aqueous half-reaction [Ce(C5H7O2)(H2O)6]³⁺ + H2O + e⁻ ⇌ [Ce(C5H7O2)(H2O)7]²⁺, ligand, in any protonation state: acetylacetonate by ωB97M-V/SMD//B3LYP-D4 with no outer waters and a literature proton hydration energy (remark: this method missed its lab check; the method's mean absolute error on like measurements is 0.49 V) -> standard potential E° vs. SHE 2.16 V
the aqueous half-reaction [Cu(H2P2O7)(H2O)5] + e⁻ ⇌ [Cu(H2P2O7)(H2O)2]⁻ + 3 H2O, ligand, in any protonation state: pyrophosphate by PBE0-D3(BJ)/SMD//B3LYP-D4 with 12 explicit outer waters (remark: the method's mean absolute error on like measurements is 0.19 V) -> standard potential E° vs. SHE 0.27 V
the aqueous half-reaction [Cu(C5H10NO2S)(H2O)3]⁺ + e⁻ ⇌ [Cu(C5H10NO2S)(H2O)2] + H2O, ligand, in any protonation state: L-methioninate by r²SCAN-D4/SMD//B3LYP-D4 with no outer waters and a literature proton hydration energy (remark: the same calculation in ωB97M-V/SMD missed its lab check; the method's mean absolute error on like measurements is 0.26 V) -> standard potential E° vs. SHE 0.00 V
reduction of neutral [WF5(H2O)] to its monoanion [WF5(H2O)]⁻ in water by r²SCAN-D4/SMD//B3LYP-D4 with 12 explicit outer waters (remark: the method's mean absolute error on like measurements is 0.30 V; a species often fell apart among outer waters) -> standard potential E° vs. SHE -0.42 V
aqueous [WOF5]⁻/[WOF5]²⁻ couple by r²SCAN-D4/SMD//B3LYP-D4 with 12 explicit outer waters (remark: the method's mean absolute error on like measurements is 0.30 V) -> standard potential E° vs. SHE -0.45 V
aqueous half-reaction [TiF2(OH)2(H2O)2] + H⁺ + e⁻ ⇌ [TiF2(OH)(H2O)3] by r²SCAN-D4/SMD//B3LYP-D4 with 12 explicit outer waters (remark: the method's mean absolute error on like measurements is 0.30 V) -> standard potential E° vs. SHE -0.65 V
one-electron aqueous reduction converting [TiOCl2(OH)(H2O)2]⁻ into [TiCl2(OH)3(H2O)]²⁻ by PBE0-D3(BJ)/SMD//B3LYP-D4 with no outer waters and a literature proton hydration energy (remark: the same calculation in ωB97M-V/SMD missed its lab check; the method's mean absolute error on like measurements is 0.38 V) -> standard potential E° vs. SHE -1.10 V
coupled transfer of 2 e⁻ and 2 H⁺ to the [GeF(OH)4]⁻ anion in water to form [GeF(OH)2]⁻ plus 2 H2O by DLPNO-CCSD(T)/CBS//B3LYP-D4 plus ωB97M-V/SMD solvation with no outer waters (remark: the same calculation in ωB97M-V/SMD missed its lab check; the method's mean absolute error on like measurements is 0.29 V) -> standard potential E° vs. SHE -0.08 V
the aqueous half-reaction [VO2F(OH)]⁻ + H2O + e⁻ ⇌ [VOF(OH)3]²⁻ by PBE0-D3(BJ)/SMD//B3LYP-D4 with 12 explicit outer waters (remark: the method's mean absolute error on like measurements is 0.19 V) -> standard potential E° vs. SHE 0.04 V
aqueous half-reaction [TeOF3(OH)2]⁻ + 2 H⁺ + 2 e⁻ ⇌ [TeF3(OH)2]⁻ + H2O by PBE0-D3(BJ)/SMD//B3LYP-D4 with 12 explicit outer waters (remark: the method's mean absolute error on like measurements is 0.19 V) -> standard potential E° vs. SHE 1.16 V
0/−1 couple [WOF3(H2O)2]/[WF3(OH)2(H2O)]⁻ in water by PBE0-D3(BJ)/SMD//B3LYP-D4 with 12 explicit outer waters (remark: the method's mean absolute error on like measurements is 0.19 V; a species may have a lower form) -> standard potential E° vs. SHE -0.80 V
reduction of neutral [VCl5(H2O)] to its monoanion [VCl5(H2O)]⁻ in water by ωB97M-V/SMD//B3LYP-D4 with 12 explicit outer waters (remark: the method's mean absolute error on like measurements is 0.19 V; a species often fell apart among outer waters) -> standard potential E° vs. SHE 2.73 V
one-electron aqueous reduction converting [WO2Cl(OH)2(H2O)]⁻ into [WOCl(OH)4]²⁻ by r²SCAN-D4/SMD//B3LYP-D4 with 12 explicit outer waters (remark: the method's mean absolute error on like measurements is 0.30 V) -> standard potential E° vs. SHE -1.20 V
aqueous [VOF4(H2O)]⁻,H⁺/[VF4(OH)(H2O)]⁻ couple (one e⁻) by r²SCAN-D4/SMD//B3LYP-D4 with 12 explicit outer waters (remark: the method's mean absolute error on like measurements is 0.30 V) -> standard potential E° vs. SHE 0.26 V
coupled transfer of 2 e⁻ and 2 H⁺ to the [Sn(C6H5O7)(OH)2(H2O)]⁻ anion in water to form [Sn(C6H5O7)(H2O)]⁻ plus 2 H2O, ligand, in any protonation state: citrate by ωB97M-V/C-PCM//B3LYP-D4 with no outer waters (remark: the same calculation in ωB97M-V/SMD missed its lab check) -> standard potential E° vs. SHE 0.26 V
aqueous half-reaction [VOF(OH)2] + H2O + e⁻ ⇌ [VOF(OH)2(H2O)]⁻ by PBE0-D3(BJ)/SMD//B3LYP-D4 with 12 explicit outer waters (remark: the method's mean absolute error on like measurements is 0.19 V; a species often fell apart among outer waters) -> standard potential E° vs. SHE 0.58 V
the aqueous half-reaction [V(NH3)(H2O)5]³⁺ + e⁻ ⇌ [V(NH3)(H2O)5]²⁺ by ωB97M-V/C-PCM//B3LYP-D4 with no outer waters and a literature proton hydration energy (remark: the same calculation in ωB97M-V/SMD missed its lab check) -> standard potential E° vs. SHE 1.20 V